DFT results

- Co at the symmetric Σ11 (332)[1-10] tilt GB in face-centered cubic Cu, GB solute coverage = 0.83 atoms nm⁻²: GGA-PBEsol (remark: the same calculation in r2SCAN missed its lab check; the solute's site lies off the boundary plane) segregation energy at the most favorable segregation site, referenced to the lowest-energy bulk Cu site (negative means segregation is favorable) 0.01 eV